First-principles data

RPBE-D3//r2SCAN+rVV10 gives Sn(NMe2)4 adsorbed on hydroxylated monoclinic HfO2(-111), with 2.3 terminal OH, 2.3 bridging OH and 2.3 H2O per nm² (coverage 0.76 per nm², reacted: SnC8H25N4 (with H from the surface, on Hf and O)) (remark: not checked against measurements; other products may be lower) an energy of reactive adsorption from the gas phase, negative for exothermic adsorption of -2.34 eV.